GGA-PBE run on B2 Nb1 Sc1 (space group Pmc21), neutral vacancy on the Sc sublattice (V_Sc), 32-atom host supercell finished: mean outward shift of the defect site's first shell of neighbours = 0.026 Å, largest shift of a host atom = 0.095 Å
GGA-PBE run on Ni3Al2Sb2 (space group Cm), (010) surface, 7.9 Å film finished: density of states within about 0.2 eV of the Fermi level = 0.470 states/eV per atom